thermal ALD of CoSi2 on Co/Si-terminated CoSi2(110) from Co(EtCp)2, then Si2H6 (doses: 10 Pa for 2 s then 100 Pa for 10 s, with 5 s purges) was studied in a mean-field microkinetic model on RPBE//rev-vdW-DF2 (worse than guessing on published processes) (remark: this model missed its lab check; growth from the precursor alone may be false; the model has no sink for the precursor's carbon, so any that stays limits growth; no growth of CoSi2; that may be false, as this functional puts deposition too far uphill), where its net growth per cycle of cobalt at a deposition temperature of 200 °C equals 0.00 atoms/nm², its net growth per cycle of silicon at a deposition temperature of 200 °C equals 0.00 atoms/nm², its net growth per cycle of cobalt at a deposition temperature of 300 °C equals 0.00 atoms/nm², its net growth per cycle of silicon at a deposition temperature of 300 °C equals 0.00 atoms/nm², its net growth per cycle of cobalt at a deposition temperature of 400 °C equals 0.00 atoms/nm² and its net growth per cycle of silicon at a deposition temperature of 400 °C equals 0.00 atoms/nm².

thermal ALD of cobalt films on Co(0001) from Co(CH<sub>2</sub>CHCH<sub>2</sub>)(CO)<sub>3</sub>, with HCOOH as the second reactant (doses: 10 Pa for 2 s then 100 Pa for 10 s, with 5 s purges) was studied in a mean-field microkinetic model on rev-vdW-DF2 (worse than guessing on published processes) (remark: this model missed its lab check; may miss an oxide, with no Hubbard U; the model has no sink for the precursor's carbon, so any that stays limits growth; saturation is unsure, as dense layers rebuild the surface; no growth of Co, with solid C favoured; that may be false, as this functional puts deposition too far uphill), where its net growth per cycle of cobalt at a deposition temperature of 100 °C equals 0.00 atoms/nm² and its net growth per cycle of cobalt at a deposition temperature of 200 °C equals 0.00 atoms/nm².